* Tl2FeF5 (space group P4/mmm, tetragonal): r²SCAN net magnetic moment μ 0.00 Bohr magnetons per atom
* CrIr2Ge (space group Fm-3m, cubic): GGA-PBEsol net magnetic moment μ 1.00 Bohr magnetons per atom